First-principles data

Q: What does r2SCAN give for Rh2SiP (space group P21/m)?
A: The magnetic moment per atom is 0.00 μB per atom.